With PBEsol on HSE06 geometries, we obtain for interstitial H (charge 0; spin moment 1 μB; 2.4 Å into the amorphous GeO2 from the interface; nearest its centre are H at 0.0 Å, O at 1.0 Å and O at 2.2 Å) in a stack of GeO2 on Ge(001) (remark: atoms' shifts narrowly missed their lab check; one small model of the interface; the H stays a proton, with its electrons on the stack's own atoms) a defect-induced ΔEB(Ge 2p) (initial state, one atom 3.7 Å from the defect center, higher of 2 distinct values there) of 0.18 eV, a defect-induced initial-state ΔEB(O 1s) for one atom at a distance of 3.8 Å from the defect center of 0.04 eV and a defect-induced initial-state ΔEB(Ge 2p) for one atom at a distance of 3.9 Å from the defect center of -0.50 eV.
With PBEsol on HSE06 geometries, we obtain for a Ge dangling bond (backed by three Ge) with added F (charge 0; at the interface; nearest its centre are F at 0.9 Å, Ge at 0.9 Å and Ge at 2.7 Å) in a stack of HfO2/Ge(001) interface (remark: atoms' shifts narrowly missed their lab check; one small model of the interface) a defect-induced initial-state ΔEB(Ge 2p) for one atom at a distance of 0.9 Å from the defect center of 0.54 eV, a defect-induced initial-state ΔEB(Ge 2p) for one atom at a distance of 2.7 Å from the defect center of 0.02 eV, a defect-induced initial-state ΔEB(Ge 2p) for one atom at a distance of 3.0 Å from the defect center of 0.10 eV, a defect-induced initial-state ΔEB(Ge 2p) for one atom at a distance of 3.1 Å from the defect center of 0.12 eV, a defect-induced initial-state ΔEB(Hf 4f) for one atom at a distance of 3.3 Å from the defect center of 0.14 eV and a defect-induced ΔEB(O 1s) (initial state, one atom 3.5 Å from the defect center, lower of 2 distinct values there) of -0.09 eV.